Calculated properties

alpha-quartz SiO2 (P3121); DFT-LDA (remark: doubtful: it includes the strain energy of another functional's geometry); formation energy: -3.17 eV per atom; vs experiment: formation enthalpy = -910.94 kJ/mol (alpha quartz)